Calculated properties

We ran r²SCAN+rVV10 on a surface O atom (bonded to 3 Zr; 2.8 Å below the surface's top heavy atom; one of 3 alike) of hydroxylated (-111) face of monoclinic-phase ZrO2 bearing 4.5 bridging OH groups per square nanometer and found that its shortest O-Zr bond distance is 2.07 Å and its longest O–Zr bond length is 2.21 Å.